DFT results

Within r2SCAN, α-Bi2O3 (at 10 GPa) is found to have a lowest optical phonon at the zone centre (negative if imaginary) of 43.98 cm⁻¹, a mean electronic relative permittivity of 6.550 and a long-wavelength refractive index (mean over directions) of 2.559. In experiments on Bi2O3 (monoclinic, P21/c) at ambient pressure, the refractive index is 2.45 (at 589 nm, only one index listed).
orthorhombic Ta5Zr (#65) (on the lattice of Ta5Nb) was studied in r2SCAN, where its lowest optical phonon at the zone centre (negative if imaginary) equals 50.09 cm⁻¹.
Within PBEsol, hexagonal BaINSr (#186) is found to have a lowest optical phonon at the zone centre (negative if imaginary) of 32.78 cm⁻¹, a mean electronic relative permittivity of 6.051, a mean lattice thermal conductivity at 300 K of 1.689 W/(m K), a lattice thermal conductivity across the c axis at 300 K of 1.887 W/(m K), a lattice thermal conductivity along the c axis at 300 K of 1.292 W/(m K) and a mean lattice thermal conductivity at 300 K with a single isotope of each element of 1.690 W/(m K).
Within PET-OMat-S (machine-learned potential), CoCu2In2 (P3m1) (at 8 GPa) is found to have a lowest optical phonon at the zone centre (negative if imaginary) of 115.5 cm⁻¹.